the Boltzmann equation for a metal (r2SCAN, scaled by Ziman's formula, with PBEsol's spin-orbit correction) run on TiP-type HfP (P63/mmc), spin-orbit: if heavy finished: phonon-limited resistivity at 77 K by Ziman's formula in r2SCAN, with any correction for spin-orbit coupling = 5.07 μΩ cm
the Boltzmann equation for a metal (r2SCAN, scaled by Ziman's formula, with PBEsol's spin-orbit correction) run on V3TaB6 (Amm2), spin-orbit: if heavy finished: phonon-limited resistivity at 77 K by Ziman's formula in r2SCAN, with any correction for spin-orbit coupling = 0.87 μΩ cm
the Boltzmann equation for a metal (r2SCAN, scaled by Ziman's formula, with PBEsol's spin-orbit correction) run on Cu3Pt (Pm-3m), spin-orbit: if heavy finished: phonon-limited resistivity at 77 K by Ziman's formula in r2SCAN, with any correction for spin-orbit coupling = 0.68 μΩ cm
the Boltzmann equation for a metal (r2SCAN, scaled by Ziman's formula, with PBEsol's spin-orbit correction) run on Al3Hf3C5 (R3m), spin-orbit: if heavy finished: phonon-limited resistivity at 77 K by Ziman's formula in r2SCAN, with any correction for spin-orbit coupling = 2.26 μΩ cm
the Boltzmann equation for a metal (r2SCAN, scaled by Ziman's formula, with PBEsol's spin-orbit correction) run on La3Bi2Te3 (P4/nmm), spin-orbit: if heavy finished: phonon-limited resistivity at 77 K by Ziman's formula in r2SCAN, with any correction for spin-orbit coupling = 6.82 μΩ cm
the Boltzmann equation for a metal (r2SCAN, scaled by Ziman's formula, with PBEsol's spin-orbit correction) run on Ag5Pt2H4 (Cmmm), spin-orbit: if heavy finished: phonon-limited resistivity at 77 K by Ziman's formula in r2SCAN, with any correction for spin-orbit coupling = 1.09 μΩ cm
the Boltzmann equation for a metal (r2SCAN, scaled by Ziman's formula, with PBEsol's spin-orbit correction) run on ordered Hf0.5Zr0.5C (R-3m), spin-orbit: if heavy finished: phonon-limited resistivity at 77 K by Ziman's formula in r2SCAN, with any correction for spin-orbit coupling = 0.96 μΩ cm
the Boltzmann equation for a metal (r2SCAN, scaled by Ziman's formula, with PBEsol's spin-orbit correction) run on Hf2ZrTaB4 (Pm), spin-orbit: if heavy finished: phonon-limited resistivity at 77 K by Ziman's formula in r2SCAN, with any correction for spin-orbit coupling = 1.74 μΩ cm